Calculated properties

Q: What does r²SCAN give for a Mg_Ir center (site 1 of 2) in TaIr (space group Pmma) (on 1 of 12 sublattice sites)?
A: The substitution energy E_sub is 2.27 eV.

Q: What does AM05 give for a (11-20) film of Ca2Mg2Cu (about 8 Å thick (on the ordered crystal's own axes), with Sr for the outermost Ca)?
A: The E_vac − EF is 1.94 eV.

Q: What does r²SCAN give for the Mn2CoZn(110) surface (space group F-43m) (4.0-Å-thick slab)?
A: The net magnetic moment μ is 2.37 Bohr magnetons per atom.

Task: estimate the GGA-PBEsol result for a Ba_Cs center in CsScTl2Cl6 (space group R3) (on 1 of 4 sublattice sites).
Answer: total spin magnetic moment of the cell 1 μB and largest local spin magnetic moment μ_spin 0.187 μB

Task: estimate the HSE result for Ta3NbP4 (space group Imm2) (remark: doubtful: it includes the strain energy of another functional's geometry).
Answer: formation energy from the elements -1.12 eV atom⁻¹

Q: What does MACE-MPA-0 (machine-learned potential) give for Ga4AlAs5 (space group I-4)?
A: The cell volume per atom is 23.6 A^3/atom.

Task: estimate the GGA-PBEsol result for N substituting for O (next to 1 Ir) in La2IrO5 (space group I-4) (1 in 20).
Answer: N(E) within ~0.4 eV of EF 0.418 states/eV per atom, spin polarisation near the Fermi level 0.22 %, total spin magnetic moment of the cell 1.116 μB and largest local spin magnetic moment μ_spin 0.591 μB

Task: estimate the r²SCAN result for Ge substituting for Mo (site 2 of 2) in Zn3Mo2O9 (space group P21/m) (1 in 4).
Answer: substitution energy E_sub 6.03 eV

Q: What does BEEF-vdW give for AlB2-type NbB2 (space group P6/mmm)?
A: The N(E) within ~0.4 eV of EF is 0.351 states/eV per atom.

Task: estimate the HSE result for the Ag5Cu3(100) surface (space group C2/m) (9.0-Å-thick slab) (remark: doubtful: it includes the strain energy of another functional's geometry).
Answer: surface energy 1.06 J m⁻²

Task: estimate the GGA-PBEsol result for the MgAu2AgAl2(10-10) surface (space group P-3m1) (11.6-Å-thick slab) (remark: doubtful).
Answer: N(E) within ~0.2 eV of EF 0.300 states/eV per atom

Task: estimate the HSE12s result for 1T-NbSe2.
Answer: N(E) within ~0.4 eV of EF 0.475 states/eV per atom

Q: What does r²SCAN give for a neutral V_La center (3-fold site) in La8As5P (space group I-4) (28-atom host supercell)?
A: The average outward breathing displacement of the defect's nearest neighbours is 0.202 Å and the maximum host-atom displacement is 0.362 Å.

Q: What does HSE give for ScZn2 (space group P63/mmc) (remark: doubtful: it includes the strain energy of another functional's geometry)?
A: The formation energy from the elements is -0.35 eV atom⁻¹.

Q: What does r²SCAN give for the Co2PdNi(11-20) surface (space group P-6m2) (7.7-Å-thick slab)?
A: The surface energy is 1.87 J m⁻².

Task: estimate the r²SCAN result for a Si_In center (site 1 of 2) in Cu2ZnIn2S5 (space group P1) (on 1 of 8 sublattice sites).
Answer: a 3.897 Å, cell length b 5.435 Å, c-axis length 10.31 Å, doped-site bond distance d_avg, averaged over the 4 nearest neighbours 2.179 Å and lattice volume change on a per-atom basis -1.159 %

Q: What does GGA-PBEsol give for the BaPtZn3(100) surface (space group I4mm) (6.6-Å-thick slab)?
A: The E_vac − EF is 3.36 eV.

Task: estimate the r²SCAN result for the YInSe3(010) surface (space group P21/m) (4.1-Å-thick slab).
Answer: E_vac − E_VBM 5.91 eV

Q: What does GGA-PBEsol give for a Co_Ni center in Fe2PtNiN (space group P4/mmm) (on 1 of 6 sublattice sites)?
A: The substitution energy E_sub is -0.05 eV.

Task: estimate the GGA-PBEsol result for B3N2P (space group I-4m2).
Answer: elastic constant C33 567.4 GPa, elastic constant C44 291.9 GPa, νH 0.148, empirical-model Hv 38.12 GPa, longitudinal wave speed cL in a polycrystal 13.54 km s⁻¹ and transverse elastic wave velocity in the polycrystal 8.704 km s⁻¹

Q: What does optB88-vdW give for a neutral Ga_i center in Y2PdGa7 (space group P4mm) (pure-element reservoirs, 30-atom supercell) (remark: doubtful: it includes the strain energy of another functional's geometry)?
A: The ΔEf is 2.36 eV.

Q: What does HSE give for an Ag_Pt center in VPt3 (space group P63/mmc) (on 1 of 18 sublattice sites) (remark: doubtful: the cells may be in different spin or electronic states, so their differences needn't come from the stated change)?
A: The N(E) within ~0.4 eV of EF is 0.558 states/eV per atom, the spin polarisation near the Fermi level is 25.84 %, the total spin magnetic moment of the cell is 8.741 μB and the largest local spin magnetic moment μ_spin is 1.773 μB.

Task: estimate the optB88-vdW result for a neutral Co vacancy in Co8NiB2Si4 (space group I-42m) (30-atom cell).
Answer: N(E) within ~0.4 eV of EF 0.815 states/eV per atom

Task: estimate the GGA-PBEsol result for a neutral Pt_Mg center in Mg2Pt6B (space group P4/mmm) (36-atom host supercell).
Answer: N(E) within ~0.4 eV of EF 0.592 states/eV per atom